Computed values

- Ba1 Ca1 F2(10-10) [R-3m, #166], 6.3 Å film: DFT-PBEsol surface energy 0.54 J/m²
- RuAgCu2, (11-20) film, about 8 Å thick, with Pt for the outermost Ag: DFT-HSE06 work function 4.67 eV